First-principles data

[ωB97M-V/C-PCM//B3LYP-D4] the aqueous cleavage of the Nb-N bond of NbO(OH)2-NHNbO(OH)2 (a cluster model of the oxidised surface of a nitride of Nb) by water, 3 further explicit waters, in pure water, hydrolysis (remark: this method missed its lab check; includes the metal's uptake of water; the metal may hold too few waters; forms with a further bridge, which can be much lower, were left out): G_rel of the reactant complex (RC) at 25 °C, with the infinitely separated reactants set to zero = -64.4 kJ/mol, Gibbs free energy of activation for Nb–N bond cleavage at 25 °C relative to the separated reactants = -36.6 kJ/mol, ΔG_PC relative to isolated reactants (T = 25 °C) = -113.2 kJ/mol